Simulation summary

Compound & Space group & Case & Theory & Remark & Result \\
\hline
SiH$_{2}$I at Ni-terminated Ni$_{2}$Si(100) (δ phase, b < a < c axis convention) precovered by 13.4 Si per nm² & - & 1.05 nm² surface supercell & rev-vdW-DF2 & this method missed its lab check on clean surfaces; the surface itself rearranges; a pose with a barely broken bond is lower; an adsorbed state may be short-lived & change in adsorption energy relative to the clean surface (positive = weaker binding) 1.12 eV \\
CC(O)CHC(O)O* → OC(O)CHCO* + C* on Pt(111) & - & - & harmonic transition-state theory on optB88-vdW//rev-vdW-DF2 & the same calculation in rev-vdW-DF2 missed its lab check on barriers & log10 k$_{f}$(200 °C) in s⁻¹ 6.8; log10 k$_{f}$(300 °C) in s⁻¹ 8.0; log10 k$_{f}$(400 °C) in s⁻¹ 8.8; log10 of the reverse reaction rate per site in s⁻¹ at unit coverages and 300 °C 3.3 \\
2H-WS$_{2}$ (P63/mmc) with a substitutional Mn_W density of 7.7×10²⁰ cm⁻³ (4.17% of the W sublattice) & - & bulk layered, fixed cell of the undoped crystal (r2SCAN+rVV10), periodic neutral dopants, C2v site, SOC excluded & LAK on r2SCAN+rVV10 geometries & not checked against measurements; another form is close in energy, and other methods may prefer it; one dopant per cell can't show mixed charge states & host-band free-carrier density normalised to the dopant density 0.00 \\
amorphous In-Ga oxide (In:Ga = 2:1) & - & In atom (bonded to 6 O at 2.10 to 2.43 Å), defect-free, quenched sample 8 & HSE06 on r2SCAN geometries & such values missed their lab check, which had only other elements; a learned potential made the glass & QCC C_Q for In-115 -210 MHz \\
α-cristobalite SiO$_{2}$(101) with a single-silanol density of 4.9 nm⁻² & - & band of the O-H stretch of weakly hydrogen-bonded OH bonded to Si (the higher in wavenumber of 2 such; 3 modes per cell) at the reacting site before the step Al-O-H* + HfCl4 → Al-O-HfCl3* + HCl (earlier: AlMe3 monomer binds at O-H and loses Me as CH4, then H2O replaces the grafted group's Me with OH, releasing CH4 (twice)), 1.6 nm² supercell & DFT (PBEsol) & - & ⟨d⟩ of the stretching bonds 0.978 Å \\
TiO$_{2}$ in the anatase structure with 1 Ti vacancy accompanying 4 Ti-site P per 12 formula units & - & stress-free P1 structure, lowest-energy arrangement identified & HSE06 on r2SCAN+rVV10 geometries & not checked against measurements; the anatase cell is partly reconstructed & calculated energy band gap 4.28 eV \\
SiH$_{4}$* dissociating to SiH$_{3}$* + H* on Co/Si-terminated CoSi(100) at 3.2 Me-amd/nm² & - & 1.56 nm² cell, Me-amd: N,N'-dimethylacetamidinate & optB88-vdW//rev-vdW-DF2 & the same calculation in rev-vdW-DF2 missed its lab check on clean surfaces' barriers; the layer has a lower arrangement that the search missed; the clean surface's cell may differ in width; the clean surface's value is doubtful & transition-state destabilisation relative to the clean surface, both energies referenced to the gas (positive = less stable) 0.42 eV \\
nickel monosilicide & Pnma & free-standing 3 nm thick (010) film, 18 atomic layers thick, top surface covered by an ordered nitrogen overlayer at 3.5 atoms nm⁻² & r2SCAN meta-GGA & - & optimized spacing between layers 1 and 2, counted from the top surface 1.629 Å; optimized spacing between layers 2 and 3, counted from the top surface 1.665 Å; optimized spacing between layers 3 and 4, counted from the top surface 1.667 Å \\
polar o-phase of ZrO$_{2}$ (Pca2₁) & - & biaxial strain 0% in the (011) film plane, domain-wall-free switching through Pbcm with oxygen anions penetrating the cation planes & r2SCAN+rVV10 & - & V$_{TS}$ per cation 33.09 Å³; calculated energy band gap (at the transition state) 4.52 eV \\
surface obtained by adding 1.5 Cl atoms per nm² to the bare (110) face of GaAs & - & recoil ejection of GaCl from the surface, GaCl launched as a whole with 5.022 eV along the outward normal, its Ga having 3 bonds to surface As and lying 1.79 Å below the outermost atom, 1.35 nm² surface cell, T = 0 K, single trajectory & r2SCAN molecular dynamics & - & GaCl height at 292.51 fs relative to its initial position 3.51 Å \\
alpha-niobium dioxide & - & Si on the O site, Wyckoff position 16f, coordinated by 3 Nb at 2.04 Å on average & r2SCAN meta-GGA & this charge state isn't settled & d$_{min}$(Si–O), q = +6 1.68 Å; magnitude of the Si displacement from its lattice site for defect charge +6 1.70 Å; d$_{min}$(Si–O), q = +4 1.68 Å; magnitude of the Si displacement from its lattice site for defect charge +4 1.61 Å; d$_{min}$(Si–O), q = +2 1.72 Å; magnitude of the Si displacement from its lattice site for defect charge +2 1.52 Å \\
ordered Hf$_{0.5}$Zr$_{0.5}$O$_{2}$ & Pc & complex formed by Sc on the Hf site and a H interstitial defect, polar orthorhombic phase, Hf and Zr in alternate (001) planes, charge +1, spin 1/2, about C1 symmetry, nucleus: O with 2 Zr at 2.04 to 2.14 Å and 1 Hf at 2.15 Å, 2.77 Å from the atom with the most spin & HSE06 hybrid DFT & - & atomic p spin population ρ$_{p}$ (PAW sphere) 0.021 electrons \\
cluster of 2 Ru atoms on the bare monoclinic WO$_{3}$(001) surface & - & lowest-energy isomer identified, without surface reaction & DFT (PBEsol) & the same calculation in r2SCAN+rVV10 missed its lab check; an atom lies within the surface & E$_{b}$ = [n E$_{adatom}$/slab − E$_{cluster}$/slab − (n − 1) E$_{slab}$]/n 0.61 eV; detachment energy of one atom to an isolated adatom 1.21 eV; formation energy per atom with respect to bulk metal 2.77 eV; binding energy per atom relative to free atoms (positive = bound) 4.99 eV \\
amorphous In-Ga-Zn oxide (In:Ga:Zn = 1:1:4) & - & O atom (bonded to 1 Ga and 3 Zn; 2.78 Å from the defect) at interstitial H (charge -1; as a hydroxyl; nearest metals Zn at 2.5 Å, Zn at 2.7 Å, Zn at 2.8 Å, Zn at 2.8 Å and Ga at 3.0 Å) & LAK on r2SCAN geometries & such values missed their lab check; a learned potential made the glass; metals trap two of the electrons, and in HSE06 such forms are almost never as stable as charge +1 & nuclear quadrupole coupling constant C_Q of ¹⁷O 3.24 MHz \\
4H-silicon carbide & - & complex formed by Mg on the Si site and Ti on the Si site, 4H polytype, charge 0, spin 1, on the quasi-cubic site of Si and the quasi-cubic site of Si, about C1 symmetry, nucleus: C with 3 Si at 1.85 to 1.87 Å and 1 Mg at 2.14 Å, with the most spin & PBEsol on HSE06 geometries & the ground state is unsure & A$_{iso}$(¹³C) 11.8 MHz; dipolar part of the ¹³C hyperfine interaction, (A∥ − A$_{iso}$)/2 16.2 MHz; Voronoi atomic spin population ρ 0.357 electrons \\
Zn2SnO4 (P4122) with Ti on 25% of the Sn sites (3.1×10²¹ cm⁻³) & - & periodic array of neutral dopants, at the undoped r2SCAN lattice, no spin-orbit coupling & TASK on r2SCAN geometries & not checked against measurements & calculated host bandgap before doping 2.893 eV; calculated bandgap from the top of the filled bands to the bottom of the empty bands in the doped cell, on the sampled k-mesh 3.204 eV \\
clean Rh(100) surface after uptake of 7.0 H atoms/nm² & - & reaction 1/2 H2(g) → H(surface), surface unit cell of 1.15 nm² & rev-vdW-DF2//r2SCAN+rVV10 & r2SCAN+rVV10 missed its lab check & mean energy change of the reaction on going from zero to this coverage -0.52 eV; mean energy change of the reaction on going from 3.5 nm⁻² to this coverage -0.51 eV \\
near-interface V_C at the polar faces of 4H-SiC under nitrided SiO$_{2}$ & - & 5.8 Å into the 4H-SiC from interface 2, the C face, (000-1), of 4H-SiC against nitrided SiO2, at a site bonded to 4 Si & TASK & one site in one model; shallow levels aren't counted & stable charge state at the VBM of 4H-SiC 2 e; lowest-formation-energy charge state at the 4H-SiC conduction band minimum -2 e \\
am-In$_{2}$O$_{3}$ & - & O atom (bonded to 4 In; 2.59 Å from the defect) at interstitial H (charge -1; as a hydroxyl; nearest metals In at 2.5 Å, In at 2.6 Å, In at 2.7 Å, In at 2.9 Å and In at 3.0 Å) & LAK on r2SCAN geometries & such values missed their lab check; a learned potential made the glass; it may ionize in a larger cell; metals trap two of the electrons, and in HSE06 such forms are almost never as stable as charge +1; the sign means little, as η is near 1 & nuclear quadrupole coupling constant C_Q of ¹⁷O -0.98 MHz \\
layered hexagonal AlN co-doped with 4.17 cat% Be and 4.17 cat% Ti, held flat & - & zero pressure, one Al$_{44}$Be$_{2}$Ti$_{2}$N$_{48}$ SQS & r2SCAN+rVV10 & the same calculation in HSE06 missed its lab check & calculated energy band gap (counting any defect levels) 2.08 eV \\
substitutional In on the Al sublattice at the (211) twin boundary in θ-CuAl$_{2}$ & - & Al substitutional site, 1.5 Å off the boundary plane, 1 solute/0.74 nm² & r2SCAN meta-GGA & not checked against measurements & bulk-to-segregation-site energy difference for the solute, substitutional in bulk CuAl$_{2}$ as reference (negative = exothermic segregation) -0.05 eV \\
t-HfO$_{2}$ (101) slab in vacuum (P42/nmc, 6 cation layers) & - & indexed on a 3.6 × 3.6 × 5.2 Å cell, with 2 H2O taken up on each face, doped with 2 Al for Hf and 1 O vacancy per 45 Å² cell, dopants in the second cation layer at the face with the lower vacuum level before doping & r2SCAN+rVV10 & not checked against measurements; includes the doped film's leaving its phase & average effective coordination number of Al 4.7; mean Al–ligand bond length 1.869 Å; mean Al Bader charge 2.51 e; closest Al···Al contact distance 3.08 Å; separation of the closest Al–V_O pair 2.44 Å; average bond vector change in regions remote from the dopants 0.22 Å \\
adsorbate-free Al (111) facet & - & C atom (in C8H13Pt; bonded to 3 H and Pt; one of 2 alike) of the adsorbed product of the step Pt(MeCp)Me3 → Pt(MeCp)Me2* + Me*, at a coverage of 0.91/nm² & RPBE ΔSCF on r2SCAN+rVV10 geometries & its lab check passed, but had no case like this; the product may have lower forms & C 1s binding energy (referenced to the Fermi level, calibrated to one measured line) 283.88 eV \\
amorphous phase of In-Ga-Zn-O with 1:3:6 cation stoichiometry & - & O atom (neighbours Ga at 1.92 Å (which has 4 O), Ga at 2.00 Å (4 O), Zn at 2.06 Å (4 O), Zn at 2.26 Å (4 O); 2.39 Å from the defect) at an O vacancy (charge +2; the missing O was bonded to 1 Ga and 3 Zn; nearest metals Ga at 2.0 Å, Zn at 2.1 Å, Zn at 2.7 Å, Zn at 2.8 Å and Ga at 3.4 Å) & r2SCAN meta-GGA & not checked against measurements; a learned potential made the glass; without the cell's charged background, about 0.2 eV higher per unit of positive charge; with the core hole its sign may differ & initial-state O 1s core-level binding energy shift relative to the O average in the defect-free film 1.29 eV; defect-induced initial-state shift in the O 1s binding energy of the same atom 1.26 eV \\
a-InGaO (In:Ga = 1:2) & - & O atom (bonded to 3 Ga; 2.72 Å from the defect) at interstitial H (charge -1; as H on metal; nearest metals Ga at 1.5 Å, Ga at 2.5 Å, Ga at 3.0 Å, Ga at 3.1 Å and Ga at 3.3 Å) & r2SCAN meta-GGA & not checked against measurements; a learned potential made the glass; usually not the lowest form at this charge; without the cell's charged background, about 0.2 eV higher per unit of positive charge; with the core hole its sign may differ & initial-state O 1s core-level binding energy shift relative to the O average in the defect-free film 0.08 eV; defect-induced initial-state shift in the O 1s binding energy of the same atom -0.13 eV \\
wurtzite gallium nitride & P6$_{3}$mc & complex formed by Ca on the Ga site and Cd on the Ga site, charge +1, spin 3/2, about C1 symmetry, nucleus: Ga with 4 N at 1.91 to 1.94 Å, 5.45 Å from the atom with the most spin & PBEsol on HSE06 geometries & a state with opposed spins is lower; the ground state is unsure & ⁶⁹Ga quadrupolar coupling constant C$_{Q}$ 7.57 MHz; Voronoi atomic spin population ρ 0.000 electrons \\
amorphous Ga-Zn oxide (Ga:Zn = 1:2) & - & O atom (bonded to 1 Ga and 2 Zn; to 1 Ga and 3 Zn without the defect; 3.22 Å from the defect) at an O vacancy holding two H (charge +2; as one H on metal and a hydroxyl; the missing O was bonded to 4 Zn; nearest metals Zn at 1.8 Å, Zn at 1.9 Å, Zn at 2.1 Å, Zn at 2.4 Å and Zn at 3.4 Å) & LAK on r2SCAN geometries & such values missed their lab check; a learned potential made the glass & nuclear quadrupole coupling constant C_Q of ¹⁷O 4.33 MHz \\
otherwise H-covered Si(110) & - & band of the Si-H stretch of SiH bonded to three Si (2 modes per cell) at the reacting site after the step SiH2Cl2(g) → SiH2Cl* + Cl* (at two bonded surface atoms (bare Si and bare Ge)), 1.3 nm² cell & r2SCAN+rVV10 & the product may have lower forms & ⟨d⟩ of the stretching bonds 1.489 Å; interatomic force constant along the bond axis, from the Cartesian Hessian 16.3 eV/Å² \\
fluorinated (010)-oriented beta-phase Ga$_{2}$O$_{3}$, fluorine areal density 11.6×10¹⁴ cm⁻² & - & reaction Ga* + 3 F* + 3 NH3(g) → Ga vacancy + Ga(NH2)3(g) + 3 HF(g) at a top Ga atom (originally bonded to 3 F and 2 O), surface unit cell of 1.37 nm² & r2SCAN+rVV10 & this method missed its lab check on which materials etch; the surface is metastable, as it has a lower form & overall reaction energy per removed atom 6.42 eV \\
amorphous phase of In-Ga-Zn-O with 3:2:1 cation stoichiometry & - & In atom (neighbours O at 2.08, 2.10, 2.26, 2.30 and 2.61 Å; H at 1.83 Å; nearest metal In at 3.44 Å; 1.83 Å from the defect) at interstitial H (charge -1; as H on metal; nearest metals In at 1.8 Å, In at 1.9 Å, Zn at 3.0 Å, In at 3.2 Å and Ga at 3.2 Å) & LAK on r2SCAN geometries & such values missed their lab check, which had only other elements; a learned potential made the glass; usually not the lowest form at this charge; includes a lasting rearrangement of the glass & QCC C_Q for In-115 197 MHz; quadrupolar asymmetry parameter η$_{Q}$ 0.45 \\
Si2N2O & Cmc21 & Cu on Si's site, net spin 1 μB at charge -2 and 0 μB at charge -3 & HISS & such values missed their lab check & spectral width of the emission at T = 0 K (h⁺ capture, initial q = -3) 0.55 eV \\
OH/H-terminated AlN(10$\bar{1}$0) (one OH on each surface Al, one H on each surface N) & - & gain peak (mostly the O-H stretch of weakly hydrogen-bonded OH bonded to Al) in the infrared difference spectrum (after less before, reacting groups only, field normal to the surface, 20 cm-1 line width) of the step O-H* + SiMe3(NMe2) → O-SiMe3* + HNMe2, 0.9 nm² supercell & r2SCAN+rVV10 & not checked against measurements; the product may have lower forms & ΔI$_{IR}$ gained per cell (equal-height single line) 62 km/mol \\